## gas-phase reaction V(SH)4 → V(SH)3 + SH
a collision-limit estimate on ωB97M-V//PBE0-D3(BJ) results
remark: not checked against measurements; unsure, as CCSD(T) disagrees
log10 of the upper limit to the high-pressure-limit rate constant (s⁻¹) at 200 °C: -6.9
log10 of the upper limit to the high-pressure-limit rate constant (s⁻¹) at 300 °C: -2.5
log10 of the upper limit to the high-pressure-limit rate constant (s⁻¹) at 400 °C: 0.6

## dissociation step *cyclo[CH$_2$CH$_2$CHCHCH] → *CpH + *H on the (110) surface of CoSi$_2$ (Co/Si-terminated)
r²SCAN+rVV10//rev-vdW-DF2 results
remark: not checked against measurements
reaction energy with each species adsorbed separately: -0.24 eV

## α-AlF$_3$, B interstitial defect
DD-RSH-CAM results
remark: a lower state may be missing; the host's gap may be too wide; this method missed its lab check
trap level E$_t$ − E$_v$ (3+/+): 8.64 eV
trap depth E$_c$ − E$_t$ (3+/+): 6.88 eV
trap level E$_t$ − E$_v$ (+/0): 9.60 eV
trap depth E$_c$ − E$_t$ (+/0): 5.92 eV
trap level E$_t$ − E$_v$ (0/-): 11.54 eV
trap depth E$_c$ − E$_t$ (0/-): 3.98 eV

## amorphous Al$_2$O$_3$ surface bearing 7.2 OH groups per nm², reaction [C4H10O3Si]H* + MoO2Cl2 → [C4H10O3Si]MoO2Cl* + HCl at a full inhibitor layer of butyltrihydroxysilane (bound by Si(nBu)(OH)3 + OH* → SiC4H11O3* + H2O; 3.6 per nm²), 1.11 nm² cell
HSE06-D3(BJ)//r²SCAN+rVV10 results
remark: not checked against measurements; one patch of a glass that a learned potential made; the slab has a lower form
reaction energy from the separated reactants to the separated products: -0.28 eV

## O(2×2)/Ru(0001) surface with hcp-site O at 1/4 ML coverage, N atom (bonded to O, and to Ru of the surface) of intact adsorbed NO, coverage 0.99 per nm²
RPBE ΔSCF on r²SCAN+rVV10 geometries results
remark: not checked against measurements
ΔBE(N 1s) vs. N bonded to 3 H in gas-phase NH$_3$, after adding the work function Φ of the adsorbate-free surface: -0.31 eV

## attack of two HF molecules in water that cleaves the Si–Ge bond of Si(GeH$_3$)(OH)$_2$-GeH$_3$ (a molecular model of SiGe), 3 further explicit waters, etchant at 1 mol/L, its parts already together, associative path
LC-ωPBE-D3(BJ)/SMD//B3LYP-D4 results
remark: this method missed its lab check; ωB97M-V's barriers for Ge and SiGe are far above those from measured etch rates
activation free energy at 25 °C (largest rise from the reactants or any earlier minimum): 86.0 kJ/mol
log10 of the per-bond transition state theory rate in s⁻¹ at 25 °C with 1 M preformed etchant complex: -2.3

## Si + Cr system (two neutral atoms in free space), lowest electronic state found
scalar-relativistic r²SCAN results
HOMO level at 1.6 Å separation: -4.59 eV
HOMO level at 1.8 Å separation: -4.85 eV
HOMO level at 2 Å separation: -4.60 eV

## CH$_3$OH(ads) → CH$_3$(ads) + OH(ads) on mixed-terminated (N/Ti) TiN(100)
harmonic transition-state theory on rev-vdW-DF2 results
remark: this method missed its lab check on barriers
decadic logarithm of the forward rate coefficient in s⁻¹ at 200 °C: 1.8
decadic logarithm of the forward rate coefficient in s⁻¹ at 300 °C: 4.0
decadic logarithm of the forward rate coefficient in s⁻¹ at 400 °C: 5.6
log10 of the site-normalized backward rate constant in s⁻¹ at unit coverages, 300 °C: -4.7
log10 of the reactive uptake coefficient per gas-surface collision at T = 300 °C: -6.4